{"formula": "tetragonal SrZrSb", "sg": "No. 139", "xc": "HSE", "remark": "without LO-TO splitting", "highest-frequency Γ mode without LO–TO splitting [cm^-1]": 207}